DFT results

Compound, Case, Functional, Result
gaseous BCl2(hfac)⁺, "doublet, cation of: dichloro(hexafluoroacetylacetonato)borane", ωB97X-D3(BJ), B Hirshfeld charge 0.22 e; Hirshfeld charge on each Cl atom 0.18 e; total Hirshfeld charge on the hfac ligand 0.42 e; spin population (Hirshfeld) of the boron atom 0.02; integrated spin density on each Cl atom (Hirshfeld partitioning) 0.49; hfac Hirshfeld spin 0.00
gaseous BCl2(NiPr2), name: dichloro(diisopropylamino)borane, ωB97X-D3(BJ), B Hirshfeld charge 0.15 e; Hirshfeld charge on each Cl atom -0.10 e; Hirshfeld charge of the NiPr₂ ligand 0.04 e